We ran transition-state theory on r2SCAN+rVV10 (no better than guessing on published processes) on the initial uptake of bis(ethylcyclopentadienyl)ruthenium after the inhibitor bis(dimethylamino)dimethylsilane (100 Pa; a layer with a one-molecule gap in each cell wherever it stays, which leaves SiOCH with none) on Cu2O(100) with 5.6 bridging OH per nm² (a model of copper's native oxide) versus methylated amorphous SiO2 (a model of SiOCH), with 2.8 Si-CH3 and 1.4 OH per nm² (precursor at 10 Pa) (remark: this method missed its lab check on sticking probabilities; first steps on ideal surfaces, not a film's selectivity; one patch of a glass that a learned potential made; the slab may have a lower form; this approach missed its lab check on selectivity; uptake on SiOCH may be too high; uptake on oxidised Cu is rough) and found that its log10 of the uptake rate on oxidised Cu over that on SiOCH (250 °C) is 11.5 and its log10 of the uptake rate on oxidised Cu over that on SiOCH (350 °C) is 8.9.